Computed values

Q: What does r2SCAN+rVV10//rev-vdW-DF2 give for AlHI adsorbed on Al/Ir-terminated IrAl(110) (remark: the same calculation in rev-vdW-DF2 missed its lab check; a bond is so stretched that an adsorbate may be little more than its pieces; some starts fell apart, so it may be short-lived)?
A: The formation energy (against Al(s) and HI(g)) is -3.76 eV.

Q: What does DFT-r2SCAN give for N on O's site in amorphous InGaZnO4 (at an O site originally bonded to Ga at 1.92 Å, Zn at 1.94 Å, Zn at 1.99 Å, Zn at 2.06 Å) (remark: a learned potential made the glass; not checked against measurements, and a related check on crystals missed; a single hole may be bound too weakly; one site in one model)?
A: The effective correlation energy U is 0.34 eV.

Q: What does HSE06 on r2SCAN geometries give for an H atom (of a hydroxyl; nearest O at 0.985 and 1.75 Å; its O has In at 2.16 Å (which has 6 O), In at 2.16 Å (6 O), Zn at 2.39 Å (5 O)) at interstitial H (charge +1; as a hydroxyl; nearest metals Zn at 2.2 Å, In at 2.5 Å, In at 2.6 Å, In at 2.7 Å and In at 2.9 Å) in amorphous In-Ga-Zn oxide (In:Ga:Zn = 10:1:1) (remark: such values missed their lab check, which had only other elements; a learned potential made the glass)?
A: The quadrupole coupling C_Q of ²H is 0.229 MHz and the field-gradient asymmetry η is 0.02.

Q: What does DFT-HSE06 give for polar o-Hf0.5Zr0.5O2 with 12.5% of the cations replaced by Sm and 3.12% of the O sites left vacant as compensation (zero stress, single Hf14Zr14Sm4O62 SQS, single domain, axis 1 ∥ long axis, axis 3 ∥ P (fluorite reference)) (remark: not checked against measurements; the polar phase is strongly distorted)?
A: The elastic constant C44 is 71 GPa, the elastic constant C55 is 59 GPa and the elastic constant C66 is 78 GPa.

Task: estimate the harmonic transition-state theory on RPBE//rev-vdW-DF2 result for CCHCHCCHO(a) → CHCHCCHO(a) + C(a) on the iridium (111) surface.
Answer: log10 of the forward rate constant in s⁻¹ (200 °C) 1.3, log10 of the forward rate constant in s⁻¹ (300 °C) 3.4, log10 of the forward rate constant in s⁻¹ (400 °C) 4.9 and log10 of the backward rate constant in s⁻¹ (300 °C, per site at unit coverages) 4.6

Q: What does DFT-r2SCAN give for interstitial C next to interstitial N in 4H-SiC in P63mc (4H polytype, charge +1, on the Si site with 4 C at 1.89 to 1.90 Å and the C site with 4 Si at 1.88 to 1.90 Å)?
A: The Bader charge of C (mean over 2 atoms 2.7 Å from the defect's centre) is -2.77 e, the Bader charge of C (mean over 2 atoms 3.1 Å from the defect's centre) is -2.70 e, the Bader charge of C (one atom 3.2 Å from the defect's centre) is -2.72 e, the Bader charge of Si (mean over 2 atoms 3.2 Å from the defect's centre) is 2.75 e, the Bader charge of C (mean over 2 atoms 3.5 Å from the defect's centre) is -2.74 e and the Bader charge of Si (one atom 3.9 Å from the defect's centre) is 2.73 e.

Q: What does transition-state theory on rev-vdW-DF2//r2SCAN+rVV10 (no better than guessing on published processes) give for the initial uptake of tricarbonyl(trimethylenemethane)ruthenium after the inhibitor (dimethylamino)trimethylsilane (100 Pa; a layer with a one-molecule gap in each cell wherever it stays) on Si0.5Ge0.5(100)-(2×1), with one H on each dimer atom versus amorphous SiO2 with 4.1 OH per nm² (precursor at 10 Pa) (remark: this method missed its lab check on sticking probabilities; first steps on ideal surfaces, not a film's selectivity; one patch of a glass that a learned potential made; the reference surface relaxed to a lower form; the slab has a lower form; this approach missed its lab check on selectivity; uptake on H-terminated SiGe is rough; uptake on SiO2 is rough)?
A: The log10 of the uptake rate on H-terminated SiGe over that on SiO2 (150 °C) is 2.7.

Q: What does r2SCAN+rVV10 give for HBr adsorbed at the bare (101) facet of anatase-phase TiO2 (0.86 intact molecules per nm²) (remark: at best metastable, as a reacted form is lower in r2SCAN+rVV10)?
A: The net Bader charge on the adsorbate is 0.05 e and the vacuum level shift on adsorption is -0.35 eV.

Task: estimate the r2SCAN+rVV10 result for polar o-Hf0.5Zr0.5O2 with 6.25% of the cations replaced by Sc and 1.56% of the O sites left vacant as compensation ((001)-oriented film at +2% epitaxial strain, biaxial, one Hf15Zr15Sc2O63 special quasirandom structure, uniform switching through the t-phase) (remark: the tetragonal structure is distorted).
Answer: volume per cation site (at the transition state) 34.72 Å³ and computed band gap (at the transition state) 4.53 eV

Q: What does r2SCAN+rVV10 give for GaMe3 adsorbed on Si(111), with one CH3 on each top Si atom (0.87 intact molecules per nm²)?
A: The shortest nonbonded distance from adsorbate Ga to surface C is 3.03 Å.

Q: What does HSE06 on r2SCAN+rVV10 geometries give for boron-doped GaN, hexagonal BN-like polymorph with planarity enforced, 8.33% cation-site doping (in-plane lattice fixed to that of wurtzite (0001) at -2% biaxial strain, one Ga44B4N48 special quasirandom structure) (remark: this method missed its lab check)?
A: The computed band gap (counting any defect levels) is 3.34 eV.

Q: What does rev-vdW-DF2//r2SCAN+rVV10 give for the reaction Ga(N2H4)* + 3 F* → Ga vacancy + GaF3(N2H4)(g) at a top Ga atom (originally bonded to 3 F and 2 O) on fluorinated β-Ga2O3(010), with 11.6 F per nm² (1.37 nm² cell) (remark: not checked against measurements; the surface is metastable, as it has a lower form)?
A: The desorption energy of the etch product is 4.46 eV.

Q: What does PBEsol + Boltzmann transport give for hcp Ru(0001) with 7.9 nm⁻² of F, randomly deposited and then annealed (configurational average (2 samples), supercell area A = 101 Å²) (remark: the same calculation in r2SCAN missed its lab check)?
A: The diffuseness 1 - p of electron scattering (share of drift momentum lost, 0 if specular) is 0.495 and the added resistivity times thickness per surface of a thick film is 3.56 μΩ cm nm.

Task: estimate the BEEF-vdW on rev-vdW-DF2 geometries result for an ordered monolayer of the thiol C12H26S (R-SH → RS* + ½ H2, R = dodecyl) on clean Ag(111) (surface density 5.56 molecules per nm², 2 in each cell) (remark: not checked against measurements; without the metal adatoms that real thiolates bind).
Answer: reaction energy per molecule (from the uncoated surface and the gas, negative if favourable) -1.01 eV

Q: What does r2SCAN+rVV10//rev-vdW-DF2 give for the reaction Si2H6* → 2 SiH3* on Mo(110) precovered with 8.0 O per nm² (1.12 nm² cell) (remark: the same calculation in rev-vdW-DF2 missed its lab check on clean surfaces' barriers; the layer rearranges into a higher form than its reference, and a lower one may exist; an adsorbate has partly split; an adsorbed state may be short-lived; it may split as it lands)?
A: The activation barrier from the adsorbed reactant is 0.65 eV.

Q: What does scalar-relativistic CCSD(T) give for the argon–copper neutral-atom pair in isolation (b = 0 trajectory on the lowest electronic state found, as a function of relative translational energy) (remark: not checked against measurements)?
A: The distance of closest approach (at 1000 eV) is 0.501 Å and the distance of closest approach (at 3000 eV) is 0.3332 Å.

Q: What does ωB97M-V/SMD//B3LYP-D4 give for SiH2(OH)-SiH(SiH3)2 (solvent: water) (pre-attack state, target bond denoted by the dash)?
A: The Si-Si Wiberg bond order (bond to the leaving group) is 0.95, the intrinsic atomic orbital charge on the central Si is 0.90 e, the intrinsic atomic orbital charge on the leaving Si is -0.05 e, the HOMO energy is -9.493 eV and the LUMO energy (may be a diffuse state) is 0.696 eV.

Q: What does PBE0-D3(BJ) give for the gas-phase reaction TaCl4(NHiPr) → TaCl4 + NHiPr (remark: not checked against measurements)?
A: The bond dissociation enthalpy at 298 K is 329.0 kJ/mol and the reaction entropy at 298 K and 1 bar is 192 J/(mol K).

Task: estimate the r2SCAN+rVV10 result for an unsupported (011) nanosheet comprising 8 cationic layers of m-ZrO2 (P21/c) (2 N substituted for 3 O, 1× per 38 Å² surface cell on each side) (remark: not checked against measurements).
Answer: surface stress along the cell's 5.13 Å edge (positive if tensile) -1.97 N/m, surface stress perpendicular to the cell's 5.13 Å edge (positive if tensile) 3.07 N/m and magnitude of the shear surface stress along the cell's 5.13 Å edge 1.31 N/m

Q: What does scalar-relativistic PBE0 give for the phosphorus–gallium neutral-atom pair in isolation (pair energy minus the sum of the isolated-atom energies, lowest state found) (remark: not checked against measurements)?
A: The interaction energy (0.5 Å apart) is 911.8 eV, the interaction energy (0.6 Å apart) is 517.1 eV, the interaction energy (0.7 Å apart) is 290.1 eV, the interaction energy (0.8 Å apart) is 169.4 eV, the interaction energy (0.9 Å apart) is 103.9 eV and the interaction energy (1 Å apart) is 66.20 eV.

Task: estimate the rev-vdW-DF2 result for the band of the Ge-H stretch of GeH bonded to three Ge (2 modes per cell) at the reacting site after the step Ge-H* + MoO2Cl2 → Ge-MoO2Cl* + HCl on Ge(100)-(2×1)-H phase with all dimers doubly occupied as H–Ge–Ge–H (computational cell 1.3 nm² in area) (remark: not checked against measurements; the product may have lower forms).
Answer: infrared intensity (per cell, field normal to the surface) 20 km/mol

Task: estimate the HISS result for regular Hf-O bond near the a-HfO2/a-In2O3 interface (2.0 Å into the amorphous HfO2 from interface 1, total charge 0, reaction: among the atoms of Hf-O + HF, a step that breaks O-H and forms O-H) (remark: one path at one site in one model; a more direct path may be much lower; an end point may not be fully relaxed; more than one step, with one saddle converged; not checked against measurements).
Answer: energy of the transition state relative to the neutral site alone and HF in the gas -0.25 eV

Task: estimate the DFT-r2SCAN result for the Si monovacancy at the (110) SF in tetragonal Si2W in I4/mmm (R = 1/4[1-11]) (remark: not checked against measurements).
Answer: segregation energy (on the site nearest the fault plane, negative if bound) -0.777 eV

Q: What does DFT-r2SCAN give for As incorporated on the N sublattice (AsN) in AlN (q = 0)?
A: The Bader charge of Al (mean over 3 atoms 2.2 Å from the defect's centre) is 2.34 e, the Bader charge of Al (one atom 2.3 Å from the defect's centre) is 2.36 e, the Bader charge of Al (one atom 3.1 Å from the defect's centre) is 2.40 e, the Bader charge of N (mean over 10 atoms 3.2 Å from the defect's centre) is -2.40 e and the Bader charge of N (one atom 4.9 Å from the defect's centre) is -2.41 e.

Q: What does PBEsol ΔSCF on r2SCAN+rVV10 geometries give for an N atom (bonded to H, C and N, and to Ni of the surface) of intact adsorbed benzotriazole on bare NiSi(010), in the setting Pnma, whose b is the shortest axis (coverage 0.89 per nm²) (remark: its lab check passed, but had no case like this; the thin slab distorts; the surface is metastable, as it has a lower form)?
A: The core-level N 1s binding energy (from the Fermi level, calibrated to one measured line) is 400.52 eV.

Task: estimate the ωB97X-D3(BJ) result for gaseous H2CN⁺ (singlet, rearranged, cation of: methaniminyl radical).
Answer: shortest C-H distance 1.084 Å and C-N distance 1.130 Å

Task: estimate the rev-vdW-DF2 result for the elementary reaction Rh(acac)3(ads) + O(ads) → Rh(CH3C(O)CHC(CH2)O)(acac)2(ads) + OH(ads) on the Rh(211) surface (acac: acetylacetonate) (remark: this method puts whole depositions too far uphill).
Answer: reaction energy (each species adsorbed separately) -1.84 eV

Q: What does r2SCAN+rVV10 give for an unsupported (001) nanosheet comprising 4 cationic layers of m-HfO2 (P21/c) (per face and per 26 Å² cell: 2 O exchanged, each for 2 F) (remark: the same calculation in HSE06 missed its lab check; the k-mesh can miss a band edge)?
A: The ionisation energy (from the bulk band edge, mean of both faces) is 9.50 eV.

Task: estimate the RPBE ΔSCF on r2SCAN+rVV10 geometries result for a surface Ru atom (bonded to H, 6 Al and 4 Ru, and to S of the adsorbate; 0.1 Å above the adsorbate-free surface's top heavy atom; one of 2 alike) beside reacted H2S (split into S (on Al and Ru) and 2 × H (on Ru)) on bare (110) face of RuAl (at a coverage of 1.00/nm²) (remark: its lab check passed, but had no case like this; its calibration, in a metal, may not carry over; other products may be lower).
Answer: core-level Ru 3d5/2 binding energy (from the Fermi level, calibrated to one measured line) 279.14 eV

Q: What does r2SCAN + harmonic transition-state theory give for a C dangling bond back-bonded to three Si atoms near the interface of SiO2 on the polar (0001) and (000-1) faces of 4H-SiC (0.8 Å into the 4H-SiC from interface 2, the C face, (000-1), of 4H-SiC against SiO2, total charge 0, reaction: C• + HF → C-F + H) (remark: one path at one site in one model; only H's modes are counted; no tunnelling; not checked against measurements)?
A: The kinetic isotope effect on the forward rate, hydrogen over deuterium (at 125 °C) is 6.4, the kinetic isotope effect on the forward rate, hydrogen over deuterium (at 400 °C) is 2.9, the kinetic isotope effect on the reverse rate, hydrogen over deuterium (at 125 °C) is 1.3 and the kinetic isotope effect on the reverse rate, hydrogen over deuterium (at 400 °C) is 1.4.

Q: What does DFT-PBEsol give for the Ru solute atom at the (111) surface of cubic Cu in Fm-3m (unreconstructed (557) slab with close-packed, square-faceted steps and 12.4 Å terraces, Ru embedded in the outermost layer on step-foot Cu sites at 7.6 Å intervals along the step)?
A: The height above the unrelaxed step edge is -1.99 Å, the offset from the unrelaxed step edge towards the lower terrace is 1.50 Å and the shortest Ru-Cu distance is 2.50 Å.

Task: estimate the r2SCAN+rVV10 result for wurtzite Al0.75Sc0.25N with Ga on 50% of the cation sites (stress-free, one quasi-random Ga24Sc12Al12N48 cell).
Answer: longitudinal sound speed along c at open circuit 7.90 km/s